ωB97M-V//ωB97X-D3(BJ) gives gaseous IrClBr⁺ (cation of: bromochloroiridium) (remark: a ground state's spin is unsure) a ground state multiplicity M of 5.